First-principles data

2H-WTe2 in P63/mmc, sheet, 4 layers by rev-vdW-DF2 => CBM effective mass 0.44 m₀
GaAl$_{2}$Li$_{3}$O$_{6}$ in Cm, No. 8 by r²SCAN+D3(BJ) => CBM effective mass 0.41 m₀